Calculated properties

Task: estimate the r²SCAN result for an O atom (bonded to 3 Ga; 2.82 Å from the defect) at an O vacancy holding one H (charge -1; as H on metal; the missing O was bonded to 3 In and 1 Ga; nearest metals Ga at 1.9 Å, In at 2.6 Å, In at 2.7 Å, In at 3.1 Å and Ga at 3.2 Å) in low-density a-InGaZnO₄ model with ρ = 5.53 g·cm⁻³ (remark: such values missed their lab check; a learned potential made the glass; metals trap two of the electrons, and in HSE06 such forms are almost never as stable as charge +1; includes a lasting rearrangement of the glass).
Answer: electric quadrupole coupling constant C_Q of the O-17 nucleus 5.81 MHz and quadrupolar asymmetry 0.35